1. Nb<sub>2</sub>SrPb<sub>3</sub>O<sub>9</sub> (P-3m1): r2SCAN+rVV10 enthalpy of formation -2.33 eV per atom
2. Mo<sub>2</sub>HfCN<sub>2</sub> (I4mm): DFT-HSE06 enthalpy of formation -0.57 eV per atom
3. Al<sub>2</sub>CuZnPd<sub>4</sub> (Cmmm): DFT-r2SCAN volume per atom 13.8 A^3/atom
4. Ac2AlInTe4 (Pm): DFT-PBEsol volume per atom 31.4 A^3/atom
5. Al<sub>7</sub>Cu (Fm-3m), on the lattice of AgAl7: DFT-HSE06 (remark: doubtful) electronic DOS in a window of about ±0.2 eV centered on the Fermi energy 0.301 states/eV per atom
6. Ni2SnSb (R-3m), on the lattice of Au2SnSb: PBEsol+DMFT maximum long-time d-shell magnetic moment in the paramagnetic phase 0.079 μ_B, maximum instantaneous local moment of a d shell 0.966 μ_B, quasiparticle mass renormalization 1.341
7. Zr<sub>3</sub>HfC<sub>4</sub> (Pm-3m): DFT-HSE06 (remark: doubtful: it includes the strain energy of another functional's geometry) enthalpy of formation -1.02 eV per atom
8. Pt<sub>4</sub>SeS<sub>3</sub> (I-42m): PET-OMAD-S (machine-learned potential) volume per atom 19.0 A^3/atom
9. CB<sub>4</sub>Cl<sub>6</sub>O (R3m), at 4.5 GPa: r2SCAN+D3(BJ) lowest optical phonon frequency at Γ (imaginary shown as negative) 44.23 cm⁻¹
10. CaPd2Zn2 (I4/mmm): DFT-r2SCAN ρ<sub>0λ</sub> along c 21.70 10⁻¹⁶ Ω m²
11. Rh<sub>4</sub>FeGe<sub>3</sub> (P4/mmm), on the lattice of FeCo4Ge3: PET-OMat-S (machine-learned potential) (remark: without LO-TO splitting) highest-frequency Γ mode without LO–TO splitting 278 cm⁻¹
12. ZnAu<sub>4</sub>Al<sub>3</sub> (P4/mmm): DFT-r2SCAN density 12.11 g/cm3, average distance from each atom to its closest neighbor 2.742 angstrom, a 3.303 angstrom, c 11.75 angstrom, average distance from the Al site to its first coordination shell 2.896 angstrom
13. SrLa2O2F4 (I4/mmm): DFT-r2SCAN lowest optical phonon frequency at Γ (imaginary shown as negative) 32.53 cm⁻¹, average ε<sub>∞</sub> 3.226, long-wavelength refractive index n<sub>∞</sub> averaged over polarisation directions 1.796, optical anisotropy Δn (n<sub>e</sub> − n<sub>o</sub>) -0.040
14. SrCaNBr (P-3m1), on the lattice of SrCaNI: DFT-r2SCAN (remark: without LO-TO splitting) highest-frequency Γ mode without LO–TO splitting 433 cm⁻¹
15. chromium monogermanide (P2<sub>1</sub>3), +1% biaxial strain in the (001) plane: MACE-MPA-0 (machine-learned potential) strain energy per atom 2.315 meV per atom, average of the two in-plane principal stresses (tension taken as positive) 2.669 GPa
16. Mg<sub>2</sub>SCl<sub>2</sub> (P-3m1): rev-vdW-DF2 electron effective mass m* 0.49 mₑ